Calculated properties

## Cd$_5$S$_3$Se$_2$ (R3m, no. 160), neutral missing sulfur atom (v$_\text{S}$) (site 2 of 3), 30-atom supercell, elemental reference states
GGA-PBE results
formation energy: 2.67 eV

## palladium(II) selenide (P6$_3$/mmc, no. 194), (11$\bar{2}$0) slab, film thickness 3.8 Å
GGA-PBEsol results
work function: 4.71 eV

## TiMo (P2$_1$/m, no. 11), (001) slab, film thickness 20.2 Å
GGA-PBE results
mean distance to the nearest neighbour: 2.608 Å
distance between the film's outermost nuclei: 18.63 Å
shortest distance between two atoms: 2.456 Å

## lithium hydroxide (P4/nmm, no. 129), manganese-for-lithium substitution (Mn$_\text{Li}$), -1% (001) epitaxial strain, dopant fraction 1/8
PBE+D3(BJ) results
substitution energy: 4.24 eV

## ScInAl$_2$O$_6$ (R3, no. 146)
HSE results
remark: doubtful: it includes the strain energy of another functional's geometry
energy of mixing from ScAlO3 and InAlO3 in the R3c structure: 3.289 meV/atom

## LiPd (P-6m2), neutral Li vacancy, 36-atom cell, Li-rich
GGA-PBE results
remark: doubtful: it includes the strain energy of another functional's geometry
formation energy: 0.97 eV

## CoNiCuAl$_3$ (Amm2, no. 38), (010) slab, film thickness 4.1 Å
EAM (force field) results
surface energy: 1.19 J/m²

## lanthanum yttrium oxide (P$\bar{3}$m1, no. 164), barium-for-lanthanum substitution (Ba$_\text{La}$), 1 out of 6
LDA results
net spin moment of the cell: 1 μB
largest spin moment on one atom: 0.156 μB

## LaRu3GeSi (P-6c2)
MACE-MPA-0 (machine-learned potential) results
remark: doubtful
bulk modulus: 148 GPa

## W$_2$MoReS$_8$ (Pmm2, no. 25), neutral molybdenum self-interstitial (Mo$_\text{i}$), periodic cell with 24 atoms
rev-vdW-DF2 results
density of states within about 0.4 eV of the Fermi level: 0.306 states/eV per atom

## SbVS$_4$ (P$\bar{6}$m2, no. 187), lead-for-antimony substitution (Pb$_\text{Sb}$), 1 out of 4
PBE+D3(BJ) results
remark: doubtful
net spin moment of the cell: 1.923 μB

## M'-yttrium tantalate (P2/c, no. 13), (010) slab, film thickness 16.3 Å
BLYP results
remark: doubtful: it includes the strain energy of another functional's geometry
surface energy: 0.45 J/m²

## W6Ta (P-1)
GFN1-xTB (tight binding) results
volume: 16.8 Å³ per atom

## InAlO$_3$ (C2/m, no. 12), (100) slab, film thickness 6.3 Å
SevenNet-0+D3(BJ) (machine-learned potential) results
surface energy: 0.62 J/m²

## GeSb2S2Te2 (R3m)
HSEsol results
calculated gap between filled and empty levels: 0.105 eV

## Ba$_2$SrPt$_3$Sb$_3$ (R32, no. 155), (10$\bar{1}$0) slab, film thickness 6.8 Å
r²SCAN results
work function: 3.14 eV